Within DFT-HSE06, the (100) surface of RbAuSe (Cmcm) (10.1 Å film) is found to have a surface energy γ of 0.16 J m⁻².

Within DFT-HSE06, Nb_Ti in hexagonal titanium diboride (with 12.5% niobium) is found to have a DOS near EF (about ±0.4 eV) of 0.145 states/eV per atom.

a PtPdNi₂(112̄0) slab (R3m, no. 160) (film 5.3 angstroms in thickness) was studied in SevenNet-0 (machine-learned potential), where its surface energy γ equals 1.88 J m⁻².

a BaIrSbO₆(112̄0) slab (P312, no. 149) (film 5.3 angstroms in thickness) was studied in DFT-PBEsol, where its magnetization M equals 0.00 μ_B/atom.

Ge_Ga (site 2 of 2) in Ga₂AlB₂As₅ (R3m, no. 160) (1 in every 6 substituted) was studied in DFT-r2SCAN, where its ΔE_sub equals 1.61 eV.

Within DFT-PBEsol, Al_Ga (site 3 of 3) in ScCu₄Ga₃O₈ (P2/m, no. 10) (1 in every 6 substituted) is found to have a calculated maximum gap around the Fermi energy of 1.224 eV and a calculated occupied-unoccupied gap of 1.224 eV.

The (001) surface of SiN2 (Pa-3) (11.1 Å film) was studied in non-SCC DFTB (tight binding), where its surface energy γ equals -0.94 J m⁻².

Neutral v_O in molybdenum oxytrichloride (MoOCl₃) (P2₁/c, no. 14) (simulation box of 40 atoms) was studied in r²SCAN+rVV10, where its avg. 1NN radial relaxation around the defect (+ outward, − inward) equals 0.592 Å and its largest displacement magnitude among host-lattice atoms equals 0.593 Å.

Neutral Br_Pb in BaPbHgO₂Br₂ (Cm, no. 8) (simulation box of 28 atoms) was studied in r²SCAN+rVV10, where its total spin magnetic moment of the cell equals 1 μ_B and its max. atomic spin moment ms equals 0.475 μ_B.

Within PET-MAD-S 1.6 (machine-learned potential), neutral v_Zr in Hf₂Zr₂NbS₁₀ (P3̄m1, no. 164) (45-atom supercell, elemental reference states) (remark: doubtful: it includes the strain energy of another functional's geometry) is found to have a defect formation enthalpy ΔHf of 7.41 eV.

Within DFT-r2SCAN, the (010) surface of Na5InO4 (Pmmn) (7.6 Å film) is found to have an E_vac − E_VBM of 3.69 eV.

a HfTaNb(112̄0) slab (P3m1, no. 156) (film 9.4 angstroms in thickness) was studied in DFT-HSE06 (remark: doubtful: it includes the strain energy of another functional's geometry), where its surface energy γ equals 2.17 J m⁻².

Within HSE06+D3(BJ), neutral Inᵢ in In₅GaSe₃S₃ (P1, no. 1) (36-atom supercell, elemental reference states) (remark: doubtful: it includes the strain energy of another functional's geometry) is found to have a defect formation enthalpy ΔHf of 1.72 eV.

ordered Sr₀.₅Ca₀.₅CuO₂ (I4/mmm, no. 139) was studied in N12, where its V/N equals 12.3 Å³ per atom.

a Ca₂Mg₃Au₂Ga(010) slab (Cm, no. 8) (film 10.9 angstroms in thickness) was studied in DFT-HSE06 (remark: doubtful), where its DOS near EF (about ±0.2 eV) equals 0.445 states/eV per atom.

A neutral W vacancy in UWB4 (Cmmm) (24-atom cell) was studied in DFT-HSE06, where its DOS near EF (about ±0.4 eV) equals 0.219 states/eV per atom, its spin polarization near the Fermi level equals 8.69 % and its max. atomic spin moment ms equals 1.622 μ_B.

a MnSn(101̄0) slab (P6/mmm, no. 191) (film 7.7 angstroms in thickness) was studied in HISS, where its work function Φ equals 4.32 eV.

Neutral v_La in NaLa₂FeO₆ (R3̄, no. 148) (simulation box of 30 atoms) was studied in DFT-HSE06, where its calculated maximum gap around the Fermi energy equals 1.032 eV, its calculated occupied-unoccupied gap equals 0.495 eV, its total spin magnetic moment of the cell equals 12 μ_B and its max. atomic spin moment ms equals 2.755 μ_B.

Within SevenNet-l3i5 (machine-learned potential), MgMo₄Ir₅ (P4/mmm, no. 123) is found to have an incompressibility of 243 GPa.

Cl_S (2-fold site) in In₅As₃S₃ (Pm, no. 6) (1 in every 9 substituted) was studied in DFT-PBEsol, where its calculated occupied-unoccupied gap equals 0.000 eV.

Within DFT-r2SCAN, ZnInF₆ (R3̄, no. 148) is found to have a V/N of 13.4 Å³ per atom.

a W₆Ag(101̄0) slab (R3̄, no. 148) (film 10.3 angstroms in thickness) was studied in vdW-DF-cx, where its DOS near EF (about ±0.2 eV) equals 0.725 states/eV per atom.

A 2D form of ordered WSSe₀.₅Te₀.₅ (Cm, no. 8) (thickness of 2 layers) was studied in DFT (LDA) (remark: doubtful), where its E_vac − E_VBM equals 6.03 eV.

Within DFT-r2SCAN, an A-type samarium(III) oxide(0001) slab (film 5.8 angstroms in thickness) is found to have a surface energy γ of 0.89 J m⁻².